Simulation summary

Q: What does LAK on r2SCAN geometries give for an O atom (bonded to 1 In, 1 Ga and 2 Zn at 1.83 to 2.61 Å) in InGaZnO4 in the amorphous state (defect-free, quenched sample 7) (remark: such values missed their lab check; a learned potential made the glass)?
A: The ¹⁷O quadrupole coupling C_Q (eQV_zz/h) is -3.56 MHz.

Q: What does LAK on r2SCAN geometries give for an O atom (bonded to 4 In at 2.13 to 2.40 Å) in amorphous oxide of In and Ga in the atomic ratio 3:1 (defect-free, quenched sample 1) (remark: such values missed their lab check; a learned potential made the glass; the sign means little, as η is near 1)?
A: The ¹⁷O quadrupole coupling C_Q (eQV_zz/h) is 2.16 MHz.

Task: estimate the LAK on r2SCAN geometries result for an O atom (bonded to 2 In and 1 Ga; to 2 In and 2 Ga without the defect; 3.36 Å from the defect) at interstitial H (charge -1; as a hydroxyl; nearest metals Ga at 2.4 Å, Ga at 2.5 Å, Ga at 2.5 Å, Ga at 2.8 Å and In at 2.9 Å) in amorphous oxide of In and Ga in the atomic ratio 1:1 (remark: such values missed their lab check; a learned potential made the glass; it may ionize in a larger cell; metals trap two of the electrons, and in HSE06 such forms are almost never as stable as charge +1; includes a lasting rearrangement of the glass).
Answer: ¹⁷O quadrupole coupling C_Q (eQV_zz/h) 3.61 MHz

Q: What does r2SCAN give for an O atom (bonded to 2 In and 2 Zn; 2.46 Å from the defect) at interstitial H (charge -1; as H on metal; nearest metals Zn at 1.9 Å, In at 1.9 Å, In at 2.1 Å, In at 3.2 Å and In at 3.3 Å) in amorphous In-Ga-Zn oxide (In:Ga:Zn = 2:2:1) (remark: such values missed their lab check; a learned potential made the glass; usually not the lowest form at this charge)?
A: The ¹⁷O quadrupole coupling C_Q (eQV_zz/h) is 1.15 MHz and the asymmetry η_Q of the quadrupole coupling tensor is 0.25.

Q: What does r2SCAN give for an O atom (bonded to 1 In, 1 Ga and 1 Zn; 2.84 Å from the defect) at an O vacancy holding two H (charge 0; as two H on metals; the missing O was bonded to 2 In and 1 Zn; nearest metals In at 2.0 Å, Zn at 2.3 Å, In at 2.4 Å, Ga at 2.8 Å and Ga at 3.4 Å) in amorphous In-Ga-Zn oxide (In:Ga:Zn = 3:2:1) (remark: such values missed their lab check; a learned potential made the glass)?
A: The ¹⁷O quadrupole coupling C_Q (eQV_zz/h) is 4.32 MHz and the asymmetry η_Q of the quadrupole coupling tensor is 0.56.

Q: What does r2SCAN give for an O atom (bonded to 1 In and 3 Zn; 3.08 Å from the defect) at an O vacancy (charge 0; the missing O was bonded to 4 In; nearest metals In at 1.5 Å, In at 2.1 Å, In at 2.2 Å, In at 2.6 Å and Zn at 3.7 Å) in amorphous In-Ga-Zn oxide (In:Ga:Zn = 5:1:6) (remark: such values missed their lab check; a learned potential made the glass)?
A: The ¹⁷O quadrupole coupling C_Q (eQV_zz/h) is -2.21 MHz and the asymmetry η_Q of the quadrupole coupling tensor is 0.07.

Task: estimate the LAK on r2SCAN geometries result for an O atom (bonded to 2 In and 1 Ga; 3.13 Å from the defect) at an O vacancy holding two H (charge +2; as one H on metal and a hydroxyl; the missing O was bonded to 1 In and 3 Zn; nearest metals Zn at 2.0 Å, Zn at 2.0 Å, In at 2.1 Å, Zn at 2.4 Å and Zn at 3.6 Å) in amorphous In-Ga-Zn-O (In:Ga:Zn = 1:1:2) (remark: such values missed their lab check; a learned potential made the glass).
Answer: ¹⁷O quadrupole coupling C_Q (eQV_zz/h) 5.82 MHz

Q: What does r2SCAN give for an O atom (bonded to 3 Ga; 3.01 Å from the defect) at interstitial H (charge +1; as a hydroxyl; nearest metals Ga at 2.3 Å, Ga at 2.6 Å, Ga at 2.7 Å, Ga at 2.8 Å and Ga at 2.9 Å) in Ga2O3 in the amorphous state (remark: such values missed their lab check; a learned potential made the glass; includes a lasting rearrangement of the glass)?
A: The ¹⁷O quadrupole coupling C_Q (eQV_zz/h) is 6.14 MHz and the asymmetry η_Q of the quadrupole coupling tensor is 0.67.